r2SCAN run on Hf5Te4 [I4/m], sulfur replacing tellurium, 1 of 12 replaced finished: substitutional energy = -0.96 eV
r2SCAN run on Y2Sc3InN6 [Pmmm], Cd substituting for In, 1 in 4 finished: substitutional energy = 1.27 eV
HSE06 run on layered LiNbO2, gallium replacing niobium, 1 of 8 replaced (remark: doubtful: it includes the strain energy of another functional's geometry) finished: substitutional energy = 5.43 eV
HSE06 run on Nb3WSi2C6 [P3m1], tantalum replacing niobium (site 1 of 3), 1 of 9 replaced (remark: doubtful: it includes the strain energy of another functional's geometry) finished: substitutional energy = -0.21 eV
r2SCAN run on phi-AgIn2, arsenic replacing indium, 1 of 16 replaced finished: substitutional energy = 0.33 eV
LDA run on eulytite (Bi4Si3O12), rhenium replacing bismuth, 1 of 8 replaced (remark: doubtful: it includes the strain energy of another functional's geometry) finished: substitutional energy = 4.02 eV
PBEsol run on Pd3In7 [Im-3m], tantalum replacing indium (7-fold site), 1 of 28 replaced finished: substitutional energy = 2.25 eV
PBEsol run on Ti2IrNiCu2Al2 [P-4m2], Cd substituting for Cu (site 1 of 2), 1 in 8 finished: substitutional energy = 1.26 eV